{"formula": "pseudowollastonite-type SrGeO3(10-1) surface", "xc": "r2SCAN", "surface formation energy [J m⁻²]": 0.67}
{"formula": "Ni7PtSi8(010) surface", "sg": "P-1", "case": "non-spin-polarized", "xc": "r2SCAN", "surface formation energy [J m⁻²]": 1.86}
{"formula": "Tl2PdSe2(010) surface", "sg": "Pbam", "xc": "r2SCAN", "surface formation energy [J m⁻²]": 0.23}
{"formula": "Sb2I2F11(201) surface", "sg": "C2", "xc": "r2SCAN+rVV10", "remark": "perhaps lowered by a distortion", "surface formation energy [J m⁻²]": 0.22}
{"formula": "Li2EuGeSe4", "sg": "I-42m", "case": "(100) surface", "xc": "r2SCAN", "surface formation energy [J m⁻²]": 0.40}
{"formula": "PbGeS2", "sg": "Pmc21", "case": "(110) surface", "xc": "r2SCAN+rVV10", "surface formation energy [J m⁻²]": 0.44}
{"formula": "OsSi2(211) surface", "sg": "Cmce", "xc": "r2SCAN", "surface formation energy [J m⁻²]": 2.10}
{"formula": "gamma-S3O9(001) surface", "xc": "r2SCAN+rVV10", "surface formation energy [J m⁻²]": 0.13}
{"formula": "CaGd4O7(010) surface", "sg": "P-1", "xc": "r2SCAN", "surface formation energy [J m⁻²]": 1.09}
{"formula": "ZnSnSbP(11-1) surface", "sg": "Cc", "xc": "r2SCAN", "remark": "may be polar", "surface formation energy [J m⁻²]": 0.67}
{"formula": "Ba3ThTe7", "sg": "Imm2", "case": "(100) surface", "xc": "r2SCAN+rVV10", "surface formation energy [J m⁻²]": 0.43}
{"formula": "DyIr2Si2", "sg": "P4/nmm", "case": "(201) surface", "xc": "r2SCAN", "surface formation energy [J m⁻²]": 1.92}
{"formula": "Ca2Au3In5(061) surface", "sg": "Cmc2_1", "xc": "r2SCAN+rVV10", "surface formation energy [J m⁻²]": 1.03}
{"formula": "Cd4OS3", "sg": "Pmn21", "case": "(110) surface", "xc": "r2SCAN", "surface formation energy [J m⁻²]": 0.46}
{"formula": "Li2RuO3(111) surface", "sg": "C2/m", "xc": "r2SCAN", "surface formation energy [J m⁻²]": 1.32}
{"formula": "CaZn5(20-21) surface", "sg": "P6/mmm", "xc": "r2SCAN", "surface formation energy [J m⁻²]": 1.04}